Relaxed structures from a DFT study of Ti on Zn's site in ZnSe (F-43m)

They can include metastable forms, forms that only their symmetry keeps from distorting, and reference structures, such as a clean host or a free molecule. Many lattices were held, and may come from another functional. Learned potentials proposed many of the starting structures, and made any amorphous part.

A supercell with the defect (108 Se, 1 Ti and 107 Zn atoms, charge +2), relaxed in r2SCAN:
216
Lattice="0 16.9995 0 -16.9995 0 0 0 0 16.9995" pbc="T T T"
Zn -11.332 0 0.009
Zn -14.151 2.832 0
Zn -8.523 2.851 0.018
Zn -11.334 5.672 0.002
Zn -5.685 5.69 0.016
Zn 0 5.68 0
Zn -14.163 8.498 0.003
Zn -8.505 8.5 0.003
Zn -2.832 8.499 0.009
Zn -16.983 11.31 0.017
Zn -11.332 11.327 0.003
Zn -5.668 11.318 0
Zn -14.144 14.149 0.019
Zn -8.516 14.166 0
Zn -5.73 0.07 0.061
Zn -2.904 2.894 0.063
Zn -2.763 14.104 0.063
Zn -16.938 16.928 0.062
Se -15.588 1.424 1.41
Se -9.917 1.415 1.419
Se -4.248 1.414 1.437
Se -12.75 4.25 1.416
Se -1.41 4.244 1.411
Se -7.084 4.251 1.417
Se -15.583 7.082 1.416
Se -9.917 7.084 1.416
Se -4.249 7.084 1.419
Se -12.749 9.916 1.417
Se -7.083 9.917 1.416
Se -1.418 9.915 1.419
Se -15.582 12.748 1.418
Se -9.916 12.75 1.416
Se -4.257 12.755 1.411
Se -12.749 15.584 1.419
Se -7.077 15.576 1.41
Se -1.419 15.584 1.438
Zn -8.504 0.002 2.836
Zn -11.335 2.837 2.839
Zn 0 2.832 2.848
Zn -14.162 5.668 2.837
Zn -8.505 5.672 2.839
Zn -2.837 5.671 2.839
Zn -16.996 8.498 2.836
Zn -11.332 8.499 2.836
Zn -5.671 8.501 2.838
Zn -14.159 11.327 2.84
Zn -8.502 11.329 2.836
Zn -2.832 11.329 2.839
Zn -11.332 14.162 2.84
Zn -5.668 14.165 2.849
Zn -14.162 16.997 2.837
Zn -2.833 -0.001 2.873
Zn -5.683 2.85 2.856
Zn -16.981 14.148 2.856
Se -12.751 1.417 4.248
Se -15.583 4.249 4.249
Se -12.75 7.083 4.25
Se -1.416 7.082 4.248
Se -4.25 9.918 4.248
Se -7.083 12.75 4.249
Se -9.915 15.583 4.248
Se -7.085 1.415 4.25
Se -1.415 1.419 4.257
Se -9.917 4.25 4.25
Se -4.248 4.252 4.25
Se -7.083 7.083 4.25
Se -15.583 9.916 4.25
Se -9.916 9.917 4.25
Se -12.749 12.75 4.25
Se -1.418 12.747 4.25
Se -15.58 15.584 4.25
Se -4.252 15.58 4.257
Zn -16.991 0 5.668
Zn -11.333 0 5.667
Zn -5.675 0 5.667
Zn -14.161 2.838 5.665
Zn -8.504 2.836 5.668
Zn -2.833 2.843 5.666
Zn -16.997 5.672 5.665
Zn -11.335 5.668 5.666
Zn -5.668 5.67 5.666
Zn -14.164 8.5 5.667
Zn -8.503 8.499 5.668
Zn -2.833 8.5 5.667
Zn -16.997 11.328 5.668
Zn -11.335 11.331 5.666
Zn -5.669 11.328 5.663
Zn -14.161 14.162 5.668
Zn -8.505 14.163 5.666
Zn -2.834 14.156 5.666
Se -15.58 1.415 7.082
Se -9.915 1.417 7.085
Se -4.252 1.419 7.075
Se -7.082 4.249 7.084
Se -12.749 4.25 7.083
Se -1.418 4.253 7.082
Se -15.583 7.084 7.083
Se -9.916 7.083 7.084
Se -4.249 7.082 7.084
Se -12.75 9.917 7.084
Se -7.083 9.916 7.083
Se -1.416 9.918 7.085
Se -9.917 12.75 7.083
Se -4.249 12.747 7.082
Se -15.584 12.751 7.084
Se -12.751 15.583 7.085
Se -7.086 15.585 7.082
Se -1.414 15.581 7.075
Zn -14.164 0.003 8.495
Zn -2.833 0 8.461
Zn -11.331 2.836 8.496
Zn -5.666 2.834 8.486
Zn -16.982 2.851 8.477
Zn -14.161 5.673 8.495
Zn -8.502 5.67 8.497
Zn -2.83 5.671 8.496
Zn -16.996 8.501 8.494
Zn -11.332 8.5 8.497
Zn -5.671 8.498 8.495
Zn -14.165 11.33 8.498
Zn -8.505 11.326 8.494
Zn -2.836 11.328 8.496
Zn -5.684 14.148 8.477
Zn -11.334 14.164 8.495
Zn 0 14.167 8.485
Zn -8.505 16.997 8.495
Se -12.749 1.416 9.914
Se -7.077 1.424 9.922
Se -1.419 1.415 9.895
Se -9.915 4.249 9.917
Se -4.255 4.244 9.922
Se -15.582 4.251 9.915
Se -12.749 7.084 9.916
Se -7.082 7.082 9.917
Se -1.418 7.085 9.913
Se -15.584 9.918 9.917
Se -9.917 9.916 9.916
Se -4.248 9.916 9.914
Se -7.084 12.749 9.915
Se -12.751 12.751 9.917
Se -1.411 12.756 9.922
Se -15.589 15.577 9.922
Se -9.917 15.585 9.913
Se -4.248 15.585 9.895
Zn -11.333 0 11.324
Zn -16.939 0.07 11.271
Zn -8.513 2.833 11.333
Zn -14.144 2.85 11.317
Zn -2.765 2.893 11.274
Zn -16.984 5.689 11.315
Zn -11.334 5.67 11.331
Zn -5.665 5.681 11.334
Zn -14.162 8.501 11.328
Zn -8.505 8.498 11.328
Zn -2.833 8.5 11.324
Zn -11.336 11.329 11.33
Zn -5.685 11.308 11.314
Zn 0 11.319 11.333
Zn -8.523 14.148 11.315
Zn -2.904 14.106 11.274
Zn -14.151 14.166 11.333
Zn -5.729 16.929 11.271
Se -9.923 1.419 12.747
Se -7.077 4.244 12.743
Se -9.915 7.082 12.749
Se -4.252 7.091 12.747
Se -12.751 9.918 12.749
Se -1.414 9.909 12.747
Se -15.588 12.756 12.743
Se -12.743 15.581 12.747
Se -15.562 1.415 12.751
Se -4.232 1.397 12.769
Se -12.749 4.253 12.751
Se -1.418 4.271 12.751
Se -15.58 7.084 12.75
Se -7.086 9.915 12.751
Se -9.917 12.747 12.751
Se -4.248 12.728 12.752
Se -7.105 15.584 12.751
Se -1.436 15.602 12.769
Zn -16.937 2.895 14.096
Zn -5.726 14.105 14.095
Zn -14.127 0 14.168
Zn -8.539 0 14.167
Ti -2.831 0.002 14.164
Zn -11.333 2.843 14.166
Zn -5.726 2.894 14.236
Zn -14.16 5.671 14.162
Zn -8.504 5.671 14.168
Zn -2.833 5.706 14.167
Zn -16.991 8.5 14.167
Zn -11.333 8.5 14.166
Zn -5.675 8.5 14.166
Zn -14.16 11.329 14.167
Zn -8.504 11.328 14.163
Zn -2.833 11.293 14.167
Zn -16.937 14.105 14.237
Zn -11.334 14.156 14.166
Se -12.742 1.419 15.585
Se -7.104 1.414 15.581
Se -1.436 1.397 15.565
Se -15.588 4.245 15.589
Se -9.917 4.253 15.581
Se -4.248 4.271 15.581
Se -12.751 7.082 15.582
Se -7.086 7.084 15.581
Se -1.414 7.091 15.585
Se -15.58 9.915 15.581
Se -9.915 9.918 15.582
Se -4.252 9.909 15.586
Se -12.749 12.747 15.582
Se -1.419 12.729 15.581
Se -7.077 12.756 15.589
Se -15.562 15.585 15.581
Se -9.925 15.58 15.586
Se -4.227 15.606 15.56
